DFT results

4H-carborundum, Hg substitutional on Si, 4H polytype, charge +1, spin 3/2, on the hexagonal site of Si, about C3v symmetry, nucleus: Si with 4 C at 1.86 to 1.88 Å, 1.86 Å from the atom with the most spin, mean of 3 alike, the higher in isotropic coupling's size of 2 such
functional: DD-PBE0 on HSE06 geometries
remark: the isotropic part lacks core polarization
²⁹Si Fermi contact term: 5.62 MHz
anisotropic ²⁹Si hyperfine constant b (A∥ = a + 2b): -0.37 MHz